According to r²SCAN, wurtzite AlN with Hf on 6.25% of the cation sites and compensating vacancies on 2.08% of the cation sites ((0001) film at -1% biaxial strain, one quasi-random Al44Hf3N48 cell, single domain) (remark: not checked against measurements) has an e33 of 1.43 C m⁻², an e31 of -0.60 C m⁻², an e15 of -0.38 C m⁻² and an e$_{31}$,f of -1.04 C m⁻².
At the r2SCAN molecular dynamics level, one impact of a neutral 8 eV He atom on clean W(100) surface (incident along the normal, on a line that passes 0.35 Å from W 1.5 Å below the top and 1.87 Å from W 3.1 Å below the top, slab at 0 K, at the moment of the greatest force on the projectile) (remark: one trajectory, not a mean) shows a force acting on the projectile of 18.5 eV/Å, a projectile distance to the closest tungsten atom of 1.35 Å, a signed depth of the projectile from the uppermost host atom (positive downward) of 0.28 Å and an E$_k$(projectile) of 0.78 eV.
According to DD-r2SCAN, interstitial Zn in zinc-blende SiGe (F-43m) (an ordered alloy, in its lowest form at each charge) (remark: not checked against measurements) has an isotropic elastic dipole in charge state 0 (positive for lattice expansion) of 7.2 eV.
At the optB88-vdW//rev-vdW-DF2 level, AlH$_2$* on Al/Sc-terminated Al$_3$Sc(111) (remark: the same calculation in rev-vdW-DF2 missed its lab check; some starts fell apart, so it may be short-lived) shows a reaction energy for formation from Al(s) and H$_2$(g) of -0.60 eV.
At the ωB97M-V//ωB97X-D3(BJ) level, the gas-phase dissociative electron attachment e⁻ + SF6 → SF5⁻ + F (remark: not checked against measurements) shows a thermochemical threshold E$_{th}$(0 K) of 0.26 eV.
According to rev-vdW-DF2, CoCp2 adsorbed on Co/Si-terminated CoSi(100) has a shortest C–Co bond length between adsorbate and surface of 2.21 Å, a d$_{max}$(Co-C) within the adsorbate of 2.17 Å and a maximum C-C bond length within the adsorbate of 1.47 Å.
At the harmonic transition-state theory on optB88-vdW//rev-vdW-DF2 level, the surface dissociation step H$_2$O$_2$(ad) → 2 OH(ad) on rhodium(111) (remark: the same calculation in rev-vdW-DF2 missed its lab check on barriers; the saddle is mainly another motion than the bond's breaking) shows a log10 of the rate constant of the forward reaction in s⁻¹ at 200 °C of 12.0, a log10 of the rate constant of the forward reaction in s⁻¹ at 300 °C of 12.1, a log10 of the rate constant of the forward reaction in s⁻¹ at 400 °C of 12.1, a common logarithm of the rate constant of the back reaction in s⁻¹ per site, at 300 °C and unit coverages of -11.9 and a log₁₀ of the surface reaction probability per collision from the gas phase at 300 °C of 0.0.
According to r2SCAN molecular dynamics, one impact of a neutral 6.8 eV Xe atom on clean Pt(111) surface (angle to normal: 45°, impact parameters: 1.30 Å and 0.93 Å (two top-layer Pt atoms), slab temperature: 0 K, depth origin: topmost host atom, positive downward) (remark: one trajectory, not a mean) has a depth of the projectile at t = 128.1 fs of -1.82 Å, a depth of the projectile at t = 134.1 fs of -1.81 Å, a depth of the projectile at t = 193.7 fs of -2.28 Å, a depth of the projectile at t = 250 fs of -3.05 Å, a depth of the projectile at t = 305.7 fs of -3.83 Å and a depth of the projectile at t = 361.9 fs of -4.60 Å.
According to r2SCAN+rVV10, the reaction H* + H* → H2(g) (recombinative desorption) at neighbouring atoms of two dimers in one row (Si-H and Si-H) on otherwise clean silicon (001)-(2×1) surface (surface cell area 2.36 nm²) (remark: this method missed its lab check on barriers; a bare dimer is flat rather than buckled in some state; the reference surface relaxed to a lower form) has an activation energy of 2.26 eV and a barrier for the back reaction of the adsorbed products of 0.13 eV.
At the r²SCAN level, wurtzite Al0.67Sc0.33N with B on 8.33% of the cation sites (stress-free, one quasi-random Al28Sc16B4N48 cell, lowest unconstrained path found for polarization reversal in 48 formula units) (remark: not checked against measurements) shows a ΔE$_{sw}$ (switching barrier) of 49.7 meV per formula unit.
According to HSE06 on r2SCAN+rVV10 geometries, wurtzite GaN with 8.33% Y on the cation sublattice (-3% biaxially strained (0001) film, disorder represented by a single Ga$_{44}$Y$_4$N$_{48}$ SQS, concerted polarization flip through the flat-layered hexagonal structure) has a theoretical electronic band gap (at the transition state) of 2.8 eV.
At the r2SCAN-D4//ωB97X-D3(BJ) level, the gas-phase dissociative ionization e⁻ + InCl2(OEt) → InCl(OEt) + Cl⁺ + 2 e⁻ (remark: not checked against measurements) shows a thermochemical threshold E$_{th}$(0 K) of 16.64 eV.
At the r²SCAN level, antipolar Pbca-Hf$_{0.5}$Zr$_{0.5}$O$_2$ with 6.25% of the host cations replaced by lanthanum and 1.56% of the oxygen sites left vacant to compensate (film constrained in plane to the (111) net of the polar phase, biaxially strained by -3%, own lowest-energy orientation, alloy modeled by one Hf$_{15}$Zr$_{15}$La$_2$O$_{63}$ SQS) (remark: not checked against measurements) shows an energy relative to the polar orthorhombic Pca2_1 film of 2.0 meV per formula unit.
At the transition-state theory on rev-vdW-DF2//r2SCAN+rVV10 level, HfCl4 adsorbed on a full inhibitor layer of 1,2-ethanedithiol (bound by ethanedithiol + NH2* → C2H5S2* + NH3; 3.4 per nm²), less one molecule per cell, on a-Si$_3$N$_4$ with 4.3 NH$_2$/nm² and 4.3 NH/nm² (1.16 nm² surface unit cell) (remark: not checked against measurements; one patch of a glass that a learned potential made; the reference layer relaxed to a lower form; the slab has a lower form; with estimated vibrations) shows an activation energy for molecular desorption from the Arrhenius equation at 250 °C of 0.96 eV, a log10(k$_{des}$/s⁻¹) for molecular desorption at 150 °C of 6.0, a log10(k$_{des}$/s⁻¹) for molecular desorption at 250 °C of 8.2 and a log10(k$_{des}$/s⁻¹) for molecular desorption at 350 °C of 9.7.
At the LAK on r2SCAN geometries level, a Ga atom (bonded to 5 O; 3.72 Å from the defect) at an O vacancy (charge 0; the missing O was bonded to 2 Ga and 1 Zn; nearest metals Ga at 1.4 Å, Ga at 1.5 Å, Zn at 2.1 Å, Ga at 2.8 Å and Ga at 3.7 Å) in amorphous In-Ga-Zn-O (In:Ga:Zn = 2:1:1) (remark: such values missed their lab check; a learned potential made the glass; the sign means little, as η is near 1) shows a NQCC C_Q for Ga-71 of 9.3 MHz.
At the PBEsol on r2SCAN+rVV10 geometries level, Hf-substituted perovskite SrTiO$_3$ (2 Hf on Ti sites per 8 formula units) (a single unstressed quasirandom cell of Cc symmetry, pseudocubic lattice parameters a ≤ b ≤ c) (remark: not checked against measurements; functionals give different space groups) shows an average titanium Born charge along a of 6.66 e, a mean Born effective charge Z*$_{bb}$ of Ti of 6.66 e, a mean Ti Born charge Z* parallel to the c axis of 6.18 e, an average oxygen Born charge along a of -3.06 e, a mean Born effective charge Z*$_{bb}$ of O of -3.06 e and a mean O Born charge Z* parallel to the c axis of -2.87 e.
According to rev-vdW-DF2, N adsorbed on Cu(100) (nitrogen in the energetically favored site, area density 1.7 nm⁻²) (remark: this method missed its lab check on pure metals) has an adsorption energy for NH$_3$(g) + * → N* + 3/2 H$_2$(g) (negative if exothermic) of 1.33 eV.
At the PBE0-D3(BJ)//ωB97X-D3(BJ) level, the gas-phase dissociative electron attachment e⁻ + AlMe2(NCO) → AlMe(NCO) + CH3⁻ (remark: not checked against measurements) shows a thermochemical threshold E$_{th}$(0 K) of 3.50 eV.
At the r2SCAN+rVV10 level, tetragonal (P42/nmc) Hf0.5Zr0.5O2 with Sr on 3.12% of the cation sites and compensating vacancies on 1.56% of the O sites (clamped to the polar phase's (111) plane at -1% biaxial strain, in its own lowest orientation, one quasi-random Zr16Hf15SrO63 cell) (remark: the tetragonal cell is distorted, and is tetragonal only on average) shows an average transverse effective charge Z*$_T$ of Sr of 2.61 e, an average transverse effective charge Z*$_T$ of Hf of 5.23 e, an average transverse effective charge Z*$_T$ of Zr of 5.37 e and an average transverse effective charge Z*$_T$ of O of -2.65 e.
At the r2SCAN with HSE06 band edges level, O-site B ($\mathrm{B_{O}}$) in monoclinic hafnium(IV) oxide (at the 4e position with 3 Hf and 1 O nearest neighbours, average bond length 2.19 Å, under the growth conditions giving the lowest formation energy, Δμ(B) = -1.57 eV, Δμ(O) = -5.67 eV vs. the elemental references) (remark: an unsure finite-size correction; not checked against measurements) shows a formation energy E$_f$ of the defect with charge +5 for a Fermi level at the top of the valence band of -12.19 eV and an E$_{form}$ (E$_F$ at midgap) of 2.02 eV.
According to r²SCAN, Si-site Hg ($\mathrm{Hg_{Si}}$) in α-quartz silicon(IV) oxide (total spin moment of 1 μB in the +1 charge state and 0 μB in the 0 charge state) (remark: it has rearranged away from the named sites; the same atoms are lower as another defect; such energies were too low in their lab check) has an E$_{em}$ for electron capture at q = +1 (vertical, if radiative) of 5.68 eV and a vertical excitation energy from the VBM to the defect level, initial charge state +1 of 0.93 eV.
According to optB88-vdW//rev-vdW-DF2, the surface reaction SiHOC(CH$_3$)(CHC(CH$_3$)(O))_ads → acac_ads + SiH_ads on Ru(10-15) (acac: acetylacetonate) (remark: not checked against measurements; a bond is so stretched that an adsorbate may be little more than its pieces) has a ΔE$_{rxn}$ (species adsorbed separately) of -0.52 eV.
According to rev-vdW-DF2, an Rh(100) substrate with a pseudomorphic Re coating (remark: the same calculation in r2SCAN+rVV10 missed its lab check on wetting) has an energy cost per film atom of growing monolayer 1 from strain-free bulk metal (negative when wetting is favoured) of 0.57 eV, a differential formation energy per atom of monolayer 2 (reference: unstrained bulk metal) of 0.03 eV, a differential formation energy per atom of monolayer 3 (reference: unstrained bulk metal) of -0.01 eV, a change in surface energy on adding the first monolayer, relative to the bulk metal of 1.25 J m⁻², a −E$_{ads}$ per atom for the first monolayer, relative to free atoms (positive = bound) of 7.52 eV and an energy per atom to bury the first monolayer beneath the top substrate layer of -1.08 eV.
At the rev-vdW-DF2//r2SCAN+rVV10 level, the etch step (*Ge)3GeCl + MeOH(g) → (*Ge)3Ge(OCH3) + HCl(g) (MeOH replacing Cl) on Ge(111), with one Cl on each top Ge atom (1.25 nm² cell) (remark: not checked against measurements) shows a ΔE$_{ads}$ prior to reaction (< 0 when bound) of -0.18 eV, an E(separated products) − E(separated reactants) of 0.42 eV, an energy of reaction from infinitely separated reactants to surface-bound products prior to desorption of 0.26 eV and a desorption energy of the gas-phase product of 0.16 eV.
At the r2SCAN-D4//ωB97X-D3(BJ) level, the gas-phase dissociative electron attachment e⁻ + GeH2(C2H4) → GeH2⁻ + C2H4 (remark: not checked against measurements) shows a thermochemical threshold E$_{th}$(0 K) of -0.29 eV.
At the HSE06 ΔSCF level, an As atom (bonded to 1 Al at 2.45 Å and 3 Ga at 2.46 Å; 0.7 Å into the GaAs from the interface) in a stack of pseudomorphic Al$_{0.25}$Ga$_{0.75}$As layer on a GaAs(001) substrate (remark: atoms' shifts narrowly missed their lab check; one small model of the interface; the alloy is an ordered stand-in) shows a ΔBE(As 3d) vs. the GaAs interior mean of -0.05 eV.
At the r2SCAN+rVV10 level, HF/hydroxylated α-Al$_2$O$_3$(0001), bridging OH density 15.3 nm⁻² (associative (non-dissociative) adsorption at 0.73 nm⁻²) shows a shortest hydrogen bond donated by the adsorbate's F-H group, H···O distance of 1.38 Å and a largest Δr(F–H) upon adsorption of 0.099 Å.
At the LAK level, Ni3N (P6322) (r2SCAN structure) shows a ρλ along the a axis at constant λ of 19.9 ×10⁻¹⁶ Ω m², a (ρ₀λ)_c, constant mean free path of 9.80 ×10⁻¹⁶ Ω m² and a resistivity times electron mean free path (same λ for all states, from the directional mean of the conductivity) of 14.8 ×10⁻¹⁶ Ω m².
At the LDA level, Ti-site co-substituted SrTiO$_3$ perovskite (1 Mg + 2 Ta, 4-f.u. cell) (lowest arrangement found, stress-free, space group P-1, pseudocubic axes a ≤ b ≤ c, single domain at 0 K and fixed strain) (remark: the same calculation in r2SCAN+rVV10 missed its lab check; omits the quantum motion that keeps real SrTiO3 non-polar) shows an effective dielectric constant along the b axis over a ±1 MV/cm field range of 94.9, a P(1 MV/cm) − P(0) along b of 8.32 μC/cm² and an energy-storage density W at E = 1 MV/cm (E ∥ b) of 3.51 J/cm³.
At the ωB97M-V with measured sublimation enthalpies and rev-vdW-DF2's formation energy of the solid level, the reaction 2 Co(CO)3(NO)(g) + 1/2 Si2Cl6(g) + 13/2 H2(g) → Co2Si(s) + 6 CO(g) + 3 HCl(g) + 2 NH3(g) + 2 H2O(g) (remark: this method missed its lab check) shows a ΔH$_r$ at 298 K of -6.22 eV.
At the LDA level, polar orthorhombic (Pca21) ZrO2 with Si on 6.25% of the cation sites (clamped to the polar phase's (001) plane at -3% biaxial strain, in its own lowest orientation, one quasi-random Zr30Si2O64 cell) (remark: not checked against measurements) shows an energy relative to the polar orthorhombic Pca2_1 film of -34.6 meV per formula unit.
At the DD-PBE0 on HSE06 geometries level, a N interstitial ($\mathrm{N_{i}}$) in GaN (gallium mononitride) (charge +1, spin 1, about Cs symmetry, nucleus: Ga with 4 N at 1.92 to 1.95 Å, 4.58 Å from the atom with the most spin, mean of 2 alike) (remark: the isotropic part lacks core polarization) shows an isotropic hyperfine parameter a(⁶⁹Ga) of 6.96 MHz and a dipolar hyperfine coupling T(⁶⁹Ga) (A∥ = A$_{iso}$ + 2T) of 0.92 MHz.